We ran HSE06 on the (010) surface of Al2NP (space group Cm) (8.7 Å film) and found that its CBM depth below vacuum is 3.81 eV.
When the CsAu2P(010) surface (space group Cmcm, no. 63) (21.6 Å film) is calculated with rev-vdW-DF2, the VBM depth below vacuum is 3.36 eV.
We ran PBEsol+D3(BJ) on Se substituting for Sb (next to 4 Ga) in GaAlAsSb (space group P3m1) (1 in 9) and found that its computed HOMO-LUMO energy gap ΔE_HL is 0.000 eV.
We ran HSE06 on a neutral arsenic vacancy (site 2 of 4) in In6GaAs7 (space group I-4m2, no. 119) (28-atom cell, from the pure elements) (remark: doubtful: it includes the strain energy of another functional's geometry) and found that its formation enthalpy is 2.94 eV.
When P substituting for N (6-fold site) in Mg3BN3 (space group P4/mmm) (1 in 24) is calculated with PBEsol, the computed HOMO-LUMO energy gap ΔE_HL is 0.000 eV.
When a neutral Br vacancy in RbGeFBr2 (space group P21/m) (40-atom cell) is calculated with r²SCAN, the computed largest E_g near the Fermi energy is 2.360 eV and the computed HOMO-LUMO energy gap ΔE_HL is 1.298 eV.
When a sheet of HfPtSe2Te2 (space group Cm) (2 layers) is calculated with r²SCAN+D3(BJ), the cleaving energy is 0.39 J m-2.
When the Sc6Zn5Sn(010) surface (space group Cmmm, no. 65) (14.2 Å film) is calculated with r²SCAN, the nearest-neighbor distance averaged over all atoms is 2.869 Å, the height difference between the highest and lowest nuclei in the film is 12.11 Å and the smallest interatomic separation is 2.835 Å.
When GaAl2P2Sb (space group I-4m2, no. 119) is calculated with HSE06, the computed electronic band gap is 1.65 eV.
We ran PBEsol on Rb2Cu2HfTe4 (space group C2/m, no. 12) and found that its density of states within about 0.2 eV of the Fermi energy is 0.117 states/eV per atom.
When Mo substituting for V in V4AlSe8 (space group F-43m) (1 in 8) is calculated with r²SCAN, the average of the 9 shortest interatomic distances from the doping site is 2.718 Å.
We ran Stillinger-Weber (force field) on Cd5HgTe6 (space group C2, no. 5) (remark: without LO-TO splitting) and found that its top zone-centre optical mode is 201 1/cm.
We ran rev-vdW-DF2 on an arsenic dopant on a sulfur site (site 1 of 6) in Cd7HgS6Te2 (space group P3m1, no. 156) (1 in 18) (remark: doubtful: it includes the strain energy of another functional's geometry) and found that its energy of substitution is 2.21 eV.
We ran HSE06 on Ti6Ni7 (space group R-3m, no. 166) and found that its density of states within about 0.4 eV of the Fermi energy is 0.679 states/eV per atom.
When the LaAu2GaSn(100) surface (space group P4/nmm, no. 129) (6.8 Å film) is calculated with r²SCAN, the density of states within about 0.2 eV of the Fermi energy is 0.635 states/eV per atom.
We ran HSE06 on SrPb2B3P3O15 (space group C2, no. 5) and found that its V/N is 11.9 Å³/atom.
We ran AM05 on an iridium dopant on an iron site (site 1 of 2) in beta-FeSi2 (1 in 8) and found that its total spin moment per cell is 0.994 μ_B and its maximum spin magnetic moment on a single atom is 0.174 μ_B.
We ran r²SCAN on a neutral H interstitial in Ba3Mg2Al7 (space group C2/m) (36-atom cell, from the pure elements) and found that its formation enthalpy is 0.06 eV.
We ran BLYP on a platinum dopant on a copper site in CoNiCuAl2 (space group P3m1, no. 156) (1 in 6) and found that its density of states within about 0.4 eV of the Fermi energy is 0.603 states/eV per atom.
We ran HSE06 on a neutral Pt vacancy (next to 12 Pt) in IrPt7 (space group Fm-3m) (32-atom cell) and found that its density of states within about 0.4 eV of the Fermi energy is 1.089 states/eV per atom.
We ran PBEsol on SrCa8Pd6 (space group R-3, no. 148) and found that its elastic stiffness coefficient c33 is 66.46 GPa, its elastic stiffness coefficient c44 is 25.69 GPa, its Poisson's ratio (Hill) is 0.311, its polycrystalline longitudinal sound velocity is 3.909 km/s, its transverse sound velocity v_t of the polycrystalline aggregate is 2.046 km/s and its θ_D from elastic constants is 230.9 K.
When the YPtAg2(100) surface (space group I4/mmm, no. 139) (4.0 Å film) is calculated with HSE06, the workfunction is 3.33 eV.
When Zr5NbB3C2 (space group C2/m, no. 12) is calculated with PBEsol, the density of states within about 0.4 eV of the Fermi energy is 0.411 states/eV per atom and the ΔE_mix vs. C2/m Zr5NbC5 and C2/m Zr5NbB5 is -28.87 meV per atom.
When the (10-10) surface of Rb2NaIrBr6 (space group P-3m1) (6.4 Å film) is calculated with HSE06, the computed minimum direct band gap is 3.337 eV.